Calculated properties

α-cristobalite SiO2(101) with 4.9 single silanols per nm², reaction O-SiMe2(OMe)* + H2O → O-SiMe2(OH)* + MeOH (co-reactant's ligand exchange; following O-H* + SiMe2(OMe)2 → O-SiMe2(OMe)* + MeOH; the grafted Si is bonded to one O of the surface), 1.63 nm² cell by r²SCAN+rVV10 -> lower bound on the imaginary barrier frequency ω‡ 280 cm^-1